Within HISS, an O dangling bond (backed by two Hf) near the interface of amorphous HfO2 on monolayer WS2 (1.5 Å into the amorphous HfO2 from interface 2) (remark: one site in one model; a metastable level in HSE06; the same calculation in HSE06 missed its lab check) is found to have a transition level above valence band of monolayer WS2 (+1/0) of 0.17 eV and a transition level above valence band of monolayer WS2 (0/-1) of 0.19 eV.